Calculated properties

Co5Pt4 (space group No. 139) by EAM (force field) => lowest optical phonon at the zone centre (negative if imaginary) 91.74 cm⁻¹
YPd2Zn3 (space group No. 191) by HSE06 => calculated band gap 0.0 eV